Computed values

reaction MoH2Cp2* → MoHCp2* + H* on Mo(110) precovered with 4.6 NH per nm², cell cross-section 1.75 nm^2 by rev-vdW-DF2 -> molybdenum-hydrogen distance in the activated complex (bond being broken) 2.46 Å, absolute value of the transition-state imaginary frequency, frozen slab 343 cm⁻¹, q_ads(TS), net Bader charge -1.67 e, ZPE correction to the forward barrier -0.06 eV
the reaction MoHCp2* → MoCp2* + H* on Si-terminated tetragonal MoSi2(112) by rev-vdW-DF2 -> molybdenum-hydrogen distance in the activated complex (bond being broken) 2.54 Å, absolute value of the transition-state imaginary frequency, frozen slab 230 cm⁻¹, q_ads(TS), net Bader charge -0.95 e, ZPE correction to the forward barrier -0.08 eV
MoH₂(a) → MoH(a) + H(a) on the Si-terminated (110) face of Mo₅Si₃ by rev-vdW-DF2 -> molybdenum-hydrogen distance in the activated complex (bond being broken) 2.22 Å, absolute value of the transition-state imaginary frequency, frozen slab 381 cm⁻¹, q_ads(TS), net Bader charge -0.49 e, ZPE correction to the forward barrier -0.05 eV